Computed values

compound; space group; case; method; remark; result
Ga2Pt2YSr; C2/m; point defect V(Sr)^{0}, 24-atom cell; DFT-HSE06; -; DOS within ~0.4 eV of EF 0.502 states/eV per atom
CoFeSi; P-62m; point defect Fe(Co)^{0}, 27-atom cell; DFT (LDA); -; "DOS within ~0.4 eV of EF 1.026 states/eV per atom; electron spin polarization in an energy window around EF -47.53 %; total magnetic moment per cell 24.29 Bohr magnetons; highest spin moment of any atom 2.193 Bohr magnetons"
ZnPdLa2As2O2; P-4m2; point defect Se(As), 1 in 8; vdW-DF3-opt2; -; DOS within ~0.4 eV of EF 0.336 states/eV per atom
AuTi; P4/mmm; point defect Au(Ti)^{0}, 32-atom cell; DFT-PBEsol; -; DOS within ~0.4 eV of EF 1.169 states/eV per atom
TiSc2B6; P-31m; -; DFT (LDA); -; DOS within ~0.4 eV of EF 0.273 states/eV per atom
ZrGe; Cmcm; neutral C interstitial, 24-atom cell; HISS; -; DOS within ~0.4 eV of EF 0.301 states/eV per atom
LaPdAl11; P-1; neutral Al vacancy (next to 10 Al), 26-atom cell; OFR2; -; DOS within ~0.4 eV of EF 0.427 states/eV per atom
Ge4C; P-1; point defect Ga(Ge) (site 1 of 4), 1 in 24; DFT (LDA); -; DOS within ~0.4 eV of EF 0.101 states/eV per atom
AlB2-type vanadium diboride; -; -; DFT-r2SCAN; -; DOS within ~0.4 eV of EF 0.370 states/eV per atom
B6C; R-3m; point defect Ge(C), 1 in 8; mBEEF; -; DOS within ~0.4 eV of EF 0.111 states/eV per atom
InY5Se4; I4/m; point defect Y(i)^{0}, 30-atom cell; r2SCAN-L; -; DOS within ~0.4 eV of EF 0.436 states/eV per atom
Ti3ZrSb2P2; P3m1; point defect Ti(Sb)^{0} (next to 6 Ti), 32-atom cell; MN15-L; -; DOS within ~0.4 eV of EF 0.551 states/eV per atom
Sn4AuPd15; P4/mmm; -; DFT-r2SCAN; -; DOS within ~0.4 eV of EF 0.609 states/eV per atom
Ti6Cu4InPb5; Amm2; -; DFT-HSE06; -; DOS within ~0.4 eV of EF 0.501 states/eV per atom
InB5P3As3; Cm; point defect Te(As) (next to 3 B and 1 In), 1 in 9; DFT-r2SCAN; -; DOS within ~0.4 eV of EF 0.173 states/eV per atom
In7Sn5; Pmm2; Al substituting for Sn (next to 6 In and 6 Sn), 10% Al; r2SCAN+SOC; doubtful; DOS within ~0.4 eV of EF 0.409 states/eV per atom
GaRu4V2Si; P42/mmc; -; DFT-PBEsol; -; "DOS within ~0.4 eV of EF 0.674 states/eV per atom; electron spin polarization in an energy window around EF 5.13 %; highest spin moment of any atom 0.138 Bohr magnetons; mixing energy relative to VRu2Ga and VRu2Si in the P42/mmc structure -17.19 meV per atom"
RhMn3La2P4; P-4m2; vanadium on the Mn site (site 3 of 3), 1 in 9; r2SCAN+rVV10; -; DOS within ~0.4 eV of EF 0.763 states/eV per atom
Al2Sc4As5Se; P1; -; HISS; -; "DOS within ~0.4 eV of EF 0.265 states/eV per atom; mixing energy relative to Sc6As5Se and Al6As5Se in the C2/m structure 88.74 meV per atom"
Fe4LaSr3O12; Im-3m; point defect N(i)^{0}, 40-atom cell; DFT-HSE06; -; "DOS within ~0.4 eV of EF 0.049 states/eV per atom; electron spin polarization in an energy window around EF 99.93 %; highest spin moment of any atom 4.002 Bohr magnetons"
In2Ag3AuNi6; P3m1; point defect V(Ni)^{0} (next to 2 Ag, 1 Au, 3 In and 4 Ni), 36-atom cell; DFT-r2SCAN; -; DOS within ~0.4 eV of EF 0.969 states/eV per atom
PtCu3; P63/mmc; -; r2SCAN+SOC; -; DOS within ~0.4 eV of EF 0.396 states/eV per atom
CaY2HfP4; P2/m; Nb substituting for Hf, 1 in 4; DFT-HSE06; -; DOS within ~0.4 eV of EF 0.124 states/eV per atom
Nb2ScSi2; P4/mbm; -; DFT (LDA); -; DOS within ~0.4 eV of EF 0.492 states/eV per atom